Simulation summary

[r2SCAN] K3SmF6 (space group P21/c): me* = 0.59 m₀
[r2SCAN+U] Ag7CoF12 (space group P-1): me* = 1.70 m₀
[r2SCAN] monoclinic AgBO2 (space group C2/m, No. 12): me* = 0.72 m₀
[r2SCAN+rVV10] tetragonal InLi2Br3 (space group P-4m2, No. 115): me* = 0.42 m₀
[r2SCAN+rVV10] tetragonal IrCs2Cl5F (space group I4mm, No. 107): me* = 11.00 m₀
[r2SCAN] monoclinic Ca2SiO4 (space group P2_1/m, No. 11): me* = 0.48 m₀
[r2SCAN+rVV10] tetragonal InBr (space group I4_1/amd, No. 141): me* = 0.28 m₀
[r2SCAN+rVV10] chalcopyrite CdSiSb2: me* = 0.06 m₀
[r2SCAN] monoclinic Bi2GeO5 (space group C2/c, No. 15): me* = 0.80 m₀
[r2SCAN] tetragonal TcLi2O4 (space group I-42d, No. 122): me* = 2.40 m₀
[r2SCAN] monoclinic Pm2LaRb3O6 (space group C2/m, No. 12): me* = 0.64 m₀
[r2SCAN] Pb(BF4)2 (space group C2/m): me* = 1.10 m₀